Formula  Symmetry  Case  Method  Remark  Result
CaAsP2  P-1  -  DFT-PBEsol  -  V/N 20.3 Å^3/atom
Zr2Ti2Zn2GaSi  C222, orthorhombic  -  DFT-PBEsol  -  N(E) within ~0.4 eV of E_F 0.720 states/eV per atom; E_mix (ref. ZrTiZnGa and ZrTiZnSi, both I-4m2) -4.180 meV atom⁻¹
Ba2SnO4 (barium orthostannate)  Ama2, orthorhombic  -  SevenNet-0 (machine-learned potential)  -  Hill shear modulus 20.27 GPa; E_Hill 53.64 GPa; highest phonon frequency at q = 0 for the cell used in the calculation 618.5 1/cm; isotropic Poisson ratio (VRH) 0.323; longitudinal sound velocity v_l (polycrystalline) 3.814 km/s; aggregate shear-wave velocity V_S 1.950 km/s
HfPt2S6  R-3, rhombohedral  two-dimensional (2D) nanosheet, 2L  vdW-DF3-opt1  -  hole eff. mass (directional harmonic avg.) 1.056 m_0
CuSO4 (copper sulfate)  P-42c, tetragonal  O-site Cl, on 1 of 16 sublattice sites  vdW-DF  -  N(E) within ~0.4 eV of E_F 0.379 states/eV per atom; spin polarization near the Fermi level -25.41 %; net spin magnetisation per cell 1.005 μB; largest local spin magnetic moment μ_spin 0.442 μB
Sc3SeS2  Immm, orthorhombic  -  PET-OMat-S (machine-learned potential)  -  V/N 18.7 Å^3/atom
Pt3Au  P4/mmm, tetragonal  -  vdW-DF3-opt1  doubtful: it includes the strain energy of another functional's geometry  heat of formation 0.04 eV atom⁻¹
Zr2Co2Au  P4/mbm, tetragonal  (100) surface, 10.3 Å slab  HSE03  -  vacuum work function 3.60 eV